We ran HSE06 on Ga replacing Hf near the interface of an amorphous HfO₂ layer on amorphous InGaZnO₄ (z = 2.0 Å into a-HfO₂ (z = 0 at interface 2), bonding neighbors: 6 O) (remark: one site in one model; shallow levels aren't counted) and found that its stable charge state at the a-InGaZnO₄ VBM is 1 e and its q(EF = E_CBM), a-InGaZnO₄ is -1 e.
We ran r2SCAN on Ga replacing Si near the interface of an amorphous SiO₂ layer on amorphous InGaZnO₄ (z = 1.9 Å into a-SiO₂ (z = 0 at interface 1), bonding neighbors: 4 O) (remark: one site in one model; shallow levels aren't counted) and found that its stable charge state at the a-InGaZnO₄ VBM is 0.00 e and its q(EF = E_CBM), a-InGaZnO₄ is -1 e.